Relaxed structures from a DFT study of interstitial F near the interface of SiO2 on Si(001) (model 2)

They can include metastable forms and reference structures, such as a clean host or a free molecule. Learned potentials proposed many of the starting structures, and made any amorphous part.

A periodic cell (FH6O84Si167, net moment 1 μB), relaxed in HSE06:
258
Lattice="12.1738 0 0 0 12.1738 0 0.0833 -0.0539 29.9199" pbc="T T T"
H 12.092 8.156 0.072
Si 9.04 6.934 0.227
Si 7.031 10.741 0.558
Si 4.104 5.243 0.69
O 7.83 7.918 0.687
Si 0.929 0.404 0.847
O 8.589 5.564 0.956
Si 10.051 3.002 1.113
O 3.886 6.792 1.089
Si 11.137 7.74 1.11
H 3.524 1.218 1.166
Si 4.911 1.747 1.244
Si 0.011 4.089 1.239
O 2.04 11.422 1.17
Si 10.909 11.635 1.287
O 2.981 9.091 1.905
Si 7.308 8.836 1.959
Si 6.149 0.043 2.231
Si 1.126 2.331 2.316
Si 8.729 4.581 2.256
Si 4.737 3.748 2.386
Si 3.539 7.645 2.434
Si 9.918 1.143 2.502
Si 12.04 6.059 2.481
Si 10.986 9.641 2.482
Si 2.51 10.554 2.471
Si 5.584 7.999 3.524
Si 6.734 4.26 3.552
Si 9.025 9.179 3.634
Si 4.353 11.486 3.626
Si 7.927 0.652 3.652
Si 2.954 2.994 3.69
Si 1.787 6.666 3.712
Si 10.267 5.448 3.839
Si 0.631 10.208 3.839
Si 11.644 1.805 3.89
Si 6.126 6.118 4.903
Si 3.674 1.152 4.983
Si 7.303 2.467 5.004
Si 4.935 9.707 5.03
Si 8.487 10.984 5.027
Si 2.385 4.827 5.056
Si 9.631 7.341 5.053
Si 0.044 12.093 5.136
Si 10.966 3.644 5.17
Si 1.216 8.416 5.176
Si 4.286 5.469 6.307
Si 1.891 0.548 6.422
Si 5.482 1.817 6.357
Si 9.108 3.019 6.434
Si 7.852 6.691 6.41
Si 11.494 7.874 6.436
Si 3.097 9.08 6.406
Si 6.702 10.349 6.412
Si 10.332 11.527 6.407
Si 0.613 4.257 6.492
Si 6.093 -0.001 7.742
Si 4.876 3.651 7.713
Si 3.674 7.257 7.744
Si 9.737 1.178 7.765
Si 1.245 2.382 7.772
Si 8.498 4.86 7.765
Si 12.136 6.076 7.818
Si 7.275 8.518 7.769
Si 10.931 9.715 7.78
Si 2.478 10.902 7.776
Si 7.921 0.562 9.11
Si 11.58 1.762 9.121
Si 3.062 3.03 9.107
Si 6.685 4.233 9.118
Si 1.825 6.704 9.115
Si 5.461 7.9 9.125
Si 9.104 9.103 9.123
Si 0.612 10.318 9.109
Si 4.291 11.551 9.116
Si 10.315 5.446 9.154
Si 2.43 4.864 10.447
Si 3.664 1.191 10.468
Si 7.288 2.37 10.451
Si 10.942 3.586 10.463
Si 6.098 6.083 10.463
Si 9.721 7.301 10.486
Si 1.213 8.522 10.498
Si 4.875 9.736 10.485
Si 8.526 10.924 10.492
Si 12.187 12.113 10.509
Si 1.857 0.568 11.848
Si 5.484 1.758 11.838
Si 9.113 2.936 11.801
Si 0.593 4.251 11.789
Si 4.269 5.466 11.79
Si 7.908 6.707 11.842
Si 3.034 9.18 11.84
Si 6.703 10.333 11.845
Si 11.536 7.921 11.85
Si 10.362 11.47 11.877
Si 1.239 2.436 13.122
Si 4.893 3.624 13.124
Si 8.487 4.797 13.073
Si 12.093 6.06 13.14
Si 3.668 7.324 13.098
Si 9.706 1.111 13.196
Si 7.363 8.563 13.227
Si 6.033 12.099 13.244
Si 10.979 9.686 13.338
Si 2.442 10.951 13.308
Si 11.588 1.785 14.428
Si 1.788 6.745 14.356
Si 3.088 3.018 14.462
Si 6.713 4.222 14.479
Si 10.24 5.389 14.466
Si 5.486 7.941 14.467
Si 7.87 0.476 14.576
Si 9.149 9.106 14.744
Si 0.625 10.365 14.727
Si 4.265 11.49 14.73
Si 2.544 4.971 15.624
Si 6.248 6.147 15.743
Si 7.383 2.405 15.807
Si 10.932 3.559 15.783
Si 3.668 1.276 15.94
Si 9.281 7.01 15.899
Si 1.368 8.443 15.896
Si 12.171 0.143 15.977
Si 4.893 9.564 16.084
Si 8.508 10.955 16.144
O 7.73 6.6 16.384
Si 0.611 4.488 16.851
Si 4.186 6.023 16.988
Si 10.127 0.248 17.188
Si 5.562 1.99 17.175
Si 9.303 2.511 17.175
Si 1.788 0.94 17.315
Si 3.283 8.237 17.279
O 12.177 5.945 17.357
Si 6.749 9.983 17.517
Si 10.729 6.568 17.717
O 5.303 3.355 18.017
H 2.16 12.01 18.233
O 6.034 0.896 18.272
Si 1.446 3.044 18.458
F 9.95 5.491 18.591
O 8.956 3.059 18.689
Si 4.26 4.41 18.659
O 11.1 7.786 18.689
O 3.034 8.526 18.879
O 2.884 3.617 18.987
O 10.182 10.159 19.007
Si 6.042 11.634 18.993
Si 10.602 11.68 19.34
Si 7.134 8.498 19.424
O 6.255 7.117 19.472
O 4.573 11.409 19.641
O 0.462 2.996 19.74
O 8.703 8.155 19.745
Si 10.219 8.705 19.663
O 12.151 11.805 19.838
O 4.86 4.943 20.059
O 7.143 11.649 20.182
Si 8.865 3.094 20.304
Si 2.962 8.344 20.487
O 9.705 -0.017 20.603
Si 5.379 6.36 20.627
H 6.62 9.28 20.568
O 2.392 0.067 20.841
O 7.928 1.88 20.799
O 10.332 2.876 20.93
O 1.46 7.944 20.934
O 8.207 4.423 20.964
O 4.08 7.271 20.984
O 11.032 8.811 21.041
Si 3.7 11.288 20.988
Si 8.19 0.316 21.069
Si 0.809 0.013 21.184
Si 11.915 2.817 21.164
O 3.267 9.755 21.19
O 0.254 1.41 21.765
O 11.701 6.479 21.846
Si 0.064 7.994 21.751
O 6.318 5.993 21.901
O 0.114 3.951 22.229
Si 7.324 4.773 22.289
O 0.644 11.071 22.313
O 4.599 11.692 22.259
H 8.029 -0.02 22.483
O 6.524 3.445 22.764
Si 11.992 5.35 22.948
O 0.207 8.705 23.204
O 8.245 5.204 23.557
Si 0.072 10.277 23.577
O 1.132 5.81 23.744
Si 4.628 0.002 23.793
O 4.975 1.567 23.765
O 10.718 10.762 23.809
O 10.795 5.319 24.012
Si 6.096 2.657 24.107
O 3.177 11.919 24.452
Si 9.411 4.798 24.61
O 5.742 11.402 24.652
O 7.334 1.89 24.829
O 9.557 3.19 24.755
O 8.222 10.613 24.812
O 0.968 10.576 24.894
O 3.214 5.229 25.035
O 5.59 6.348 24.975
O 6.318 8.875 24.975
Si 9.733 11.103 25.045
O 5.455 3.738 25.108
O 9.646 0.545 25.228
Si 1.631 5.413 25.21
Si 6.738 10.379 25.378
Si 8.832 1.929 25.451
Si 4.72 5.096 25.518
Si 2.395 11.014 25.525
O 0.952 3.99 25.63
Si 6.027 7.597 25.899
O 3.285 9.725 25.921
O 9.165 5.474 26.065
O 1.263 6.624 26.224
O 10.331 10.207 26.245
O 2.897 2.479 26.544
Si 1.366 2.923 26.783
O 7.348 7.241 26.755
O 0.442 1.57 26.858
O 4.827 7.907 26.932
O 2.162 11.796 26.915
O 8.769 2.219 27.036
O 6.668 10.528 27.007
O 4.714 5.154 27.133
H 3.604 2.618 27.179
Si 8.252 6.017 27.286
Si 3.716 8.999 27.309
O 12.017 8.512 27.521
Si 1.083 7.434 27.613
Si 11.137 9.888 27.594
Si 0.904 0.246 27.704
O 7.283 4.801 27.765
O 12.025 11.213 27.883
O 2.417 8.294 27.956
O 5.408 2.904 28.101
O 1.157 3.705 28.164
Si 5.752 4.495 28.163
O 5.492 0.279 28.292
O 4.421 10.038 28.345
Si 5.83 10.856 28.382
O 9.284 0.158 28.531
O 9.122 6.57 28.54
Si 8.866 1.72 28.552
O 0.909 6.283 28.757
O 10.009 9.798 28.777
Si 5.848 1.663 29.058
O 1.266 0.749 29.202
O 7.441 1.811 29.3
Si 1.3 4.794 29.323
O 9.852 2.652 29.426
O 5.474 5.107 29.622
Si 9.395 11.095 29.607
O 2.86 4.734 29.803

A periodic cell (FH6O84Si167, charge -1), relaxed in HSE06:
258
Lattice="12.1738 0 0 0 12.1738 0 0.0833 -0.0539 29.9199" pbc="T T T"
H 12.093 8.151 0.068
Si 9.046 6.935 0.229
Si 7.041 10.741 0.553
Si 4.101 5.239 0.686
O 7.833 7.918 0.684
Si 0.933 0.406 0.846
O 8.592 5.563 0.951
Si 10.05 3.004 1.113
O 3.87 6.787 1.083
Si 11.141 7.742 1.111
H 3.527 1.22 1.153
Si 4.914 1.746 1.242
Si 0.009 4.091 1.242
O 2.042 11.423 1.167
Si 10.914 11.637 1.288
O 2.977 9.092 1.899
Si 7.31 8.838 1.956
Si 6.151 0.041 2.227
Si 1.126 2.333 2.315
Si 8.729 4.584 2.256
Si 4.738 3.749 2.383
Si 3.534 7.646 2.43
Si 9.917 1.144 2.499
Si 12.04 6.062 2.483
Si 10.987 9.644 2.483
Si 2.509 10.555 2.47
Si 5.581 8.002 3.517
Si 7.925 0.657 3.649
Si 6.734 4.267 3.551
Si 9.023 9.185 3.632
Si 4.352 11.488 3.622
Si 2.954 2.999 3.688
Si 1.785 6.672 3.713
Si 10.264 5.454 3.839
Si 0.629 10.215 3.839
Si 11.641 1.81 3.888
Si 6.123 6.126 4.902
Si 3.673 1.156 4.979
Si 7.301 2.472 5.001
Si 4.931 9.71 5.025
Si 8.483 10.991 5.026
Si 2.382 4.832 5.055
Si 9.627 7.348 5.053
Si 0.039 12.1 5.135
Si 10.963 3.65 5.169
Si 1.211 8.423 5.176
Si 4.282 5.478 6.305
Si 1.887 0.556 6.418
Si 5.479 1.824 6.354
Si 9.104 3.029 6.434
Si 7.847 6.703 6.411
Si 11.488 7.886 6.436
Si 3.092 9.089 6.403
Si 6.696 10.356 6.408
Si 10.324 11.539 6.408
Si 0.608 4.266 6.49
Si 6.086 0.005 7.737
Si 4.872 3.658 7.709
Si 3.667 7.268 7.74
Si 9.729 1.191 7.77
Si 1.24 2.39 7.768
Si 8.491 4.87 7.765
Si 12.13 6.087 7.815
Si 7.271 8.531 7.771
Si 10.923 9.728 7.78
Si 2.471 10.912 7.772
Si 7.909 0.572 9.11
Si 11.577 1.774 9.123
Si 3.056 3.04 9.102
Si 6.676 4.244 9.117
Si 1.817 6.721 9.112
Si 5.452 7.913 9.121
Si 9.098 9.123 9.128
Si 0.603 10.336 9.107
Si 4.281 11.564 9.111
Si 10.307 5.461 9.152
Si 2.423 4.877 10.436
Si 3.647 1.2 10.467
Si 7.264 2.377 10.452
Si 10.939 3.603 10.459
Si 6.082 6.094 10.459
Si 9.715 7.318 10.485
Si 1.2 8.541 10.494
Si 4.862 9.749 10.479
Si 8.531 10.948 10.502
Si 12.187 12.13 10.516
Si 5.454 1.774 11.846
Si 9.103 2.937 11.78
Si 0.589 4.278 11.785
Si 4.248 5.492 11.787
Si 7.893 6.723 11.83
Si 3.02 9.205 11.832
Si 6.694 10.351 11.831
Si 1.855 0.578 11.865
Si 11.524 7.942 11.852
Si 10.372 11.488 11.896
Si 8.465 4.792 13.036
Si 1.232 2.463 13.118
Si 4.843 3.644 13.129
Si 12.107 6.089 13.142
Si 3.613 7.342 13.09
Si 9.722 1.146 13.206
Si 7.348 8.583 13.213
Si 6.023 12.111 13.241
Si 2.422 10.955 13.328
Si 10.998 9.706 13.358
Si 6.689 4.22 14.445
Si 10.228 5.38 14.408
Si 1.746 6.865 14.403
Si 5.443 7.979 14.421
Si 11.6 1.843 14.459
Si 3.034 3.081 14.501
Si 7.874 0.489 14.554
Si 9.14 9.115 14.729
Si 4.266 11.495 14.736
Si 0.666 10.291 14.78
Si 2.452 5.062 15.649
Si 6.17 6.159 15.659
Si 7.391 2.412 15.782
Si 10.957 3.64 15.825
Si 9.197 6.97 15.792
Si 12.193 0.139 15.938
Si 3.664 1.303 15.924
Si 1.06 8.33 16.099
Si 4.877 9.553 16.103
Si 8.508 10.967 16.119
O 7.653 6.621 16.269
Si 4.151 6.077 16.947
Si 0.557 4.662 17.003
Si 9.32 2.516 17.148
Si 10.151 0.235 17.152
Si 5.572 1.992 17.151
O 10.051 6.764 17.151
Si 3.175 8.27 17.227
Si 1.784 0.988 17.296
Si 6.788 9.965 17.509
O 5.351 3.372 17.981
Si 11.279 6.203 18.039
O 6.027 0.88 18.242
H 2.157 12.084 18.244
Si 1.485 3.093 18.45
Si 4.317 4.456 18.591
O 8.951 3.082 18.654
O 10.707 9.977 18.758
O 2.941 3.667 18.931
O 3.029 8.516 18.87
O 11.627 7.484 18.965
Si 6.017 11.616 18.965
F 10.627 5.181 19.092
Si 10.71 11.534 19.227
Si 7.44 8.471 19.366
O 6.505 7.124 19.476
O 9.037 8.12 19.52
Si 10.592 8.582 19.55
O 4.532 11.397 19.585
O 0.623 2.966 19.811
O 12.172 11.898 19.851
O 4.963 5 19.973
O 7.019 11.633 20.234
Si 8.944 3.013 20.266
O 9.641 11.769 20.427
Si 3.051 8.332 20.472
Si 5.536 6.387 20.563
H 7.091 9.24 20.577
O 8.075 1.744 20.741
O 10.42 2.74 20.838
O 2.417 0.078 20.858
O 4.264 7.337 20.918
Si 8.237 0.163 21.001
O 8.299 4.316 20.987
O 1.611 7.849 21.041
O 11.205 8.864 21.022
Si 3.715 11.286 20.964
Si 0.838 0.033 21.203
Si 11.981 2.794 21.172
O 3.294 9.755 21.185
O 0.315 1.416 21.846
Si 0.174 7.992 21.774
O 6.418 5.951 21.862
O 11.719 6.512 21.887
O 12.233 3.958 22.238
O 4.624 11.693 22.233
Si 7.387 4.714 22.27
O 0.668 11.067 22.308
H 8.165 12.038 22.431
O 6.558 3.4 22.737
Si 11.997 5.361 22.961
O 0.282 8.704 23.236
O 8.276 5.148 23.562
Si 0.105 10.276 23.575
O 1.16 5.783 23.743
Si 4.654 -0.014 23.768
O 5.001 1.552 23.771
O 10.743 10.742 23.807
Si 6.131 2.636 24.091
O 10.82 5.337 24.053
O 3.208 11.909 24.444
Si 9.441 4.778 24.624
O 5.766 11.382 24.629
O 7.374 1.876 24.815
O 9.611 3.171 24.772
O 8.247 10.601 24.813
O 0.982 10.605 24.902
O 3.241 5.197 25.029
O 5.607 6.341 24.959
O 6.344 8.862 24.974
Si 9.76 11.086 25.039
O 5.5 3.729 25.088
O 9.678 0.527 25.234
Si 1.659 5.392 25.207
Si 8.866 1.912 25.449
Si 6.759 10.37 25.368
Si 4.751 5.079 25.5
Si 2.418 11.018 25.521
O 0.976 3.974 25.633
Si 6.042 7.584 25.891
O 3.296 9.718 25.917
O 9.172 5.45 26.078
O 1.297 6.604 26.223
O 10.351 10.191 26.245
O 2.914 2.474 26.577
Si 1.378 2.912 26.793
O 7.355 7.221 26.756
O 0.459 1.555 26.853
O 4.839 7.897 26.92
O 2.195 11.797 26.917
O 8.779 2.205 27.033
O 6.68 10.527 26.997
O 4.746 5.144 27.116
H 3.618 2.625 27.212
Si 8.264 6.004 27.294
Si 3.73 8.991 27.301
O 12.036 8.496 27.514
Si 1.103 7.42 27.607
Si 11.159 9.875 27.591
Si 0.928 0.235 27.701
O 7.303 4.788 27.788
O 12.055 11.194 27.877
O 2.434 8.284 27.953
O 5.419 2.9 28.105
O 1.14 3.694 28.17
Si 5.765 4.489 28.165
O 5.496 0.273 28.288
O 4.438 10.026 28.338
Si 5.844 10.852 28.374
O 9.303 0.152 28.527
O 9.135 6.572 28.541
Si 8.876 1.712 28.551
O 0.919 6.276 28.754
O 10.032 9.793 28.775
Si 5.856 1.654 29.059
O 1.275 0.746 29.2
O 7.45 1.795 29.296
Si 1.3 4.785 29.325
O 9.855 2.652 29.423
O 5.471 5.112 29.616
Si 9.411 11.089 29.605
O 2.863 4.719 29.792
